Computed values

r²SCAN gives Co1 Ir1 [Pmma] a formation energy of 0.04 eV per atom.